First-principles data

Q: What does r²SCAN give for intermetallic Ir₂Ga (C2/m)?
A: The interband ε2 (0.5 eV) is 77, the interband ε2 (0.75 eV) is 43, the interband ε2 (1 eV) is 36, the interband ε2 (1.25 eV) is 36, the interband ε2 (1.5 eV) is 32 and the interband ε2 (2 eV) is 29.

Q: What does r²SCAN give for intermetallic MnCoNi₂ (P4/mmm)?
A: The magnetisation is 1.76 T and the spin polarisation at Fermi level is -39 %.

Task: estimate the r2SCAN+rVV10 result for CdI2-type SiS2 (P-3m1).
Answer: distance to the next valence band 0.10 eV

Task: estimate the r2SCAN+rVV10 result for TlIrO₃ (thallium iridium oxide) (R3̄).
Answer: electrons per atom (filled shells, Tl 6s) 1.7, band centre from the Fermi level (filled shells, Tl 6s) -4.04 eV, electrons per atom (filled shells, Tl 6p) 0.7, band centre from the Fermi level (filled shells, Tl 6p) -4.28 eV, electrons per atom (filled shells, Ir 5d) 6.5 and band centre from the Fermi level (filled shells, Ir 5d) -4.09 eV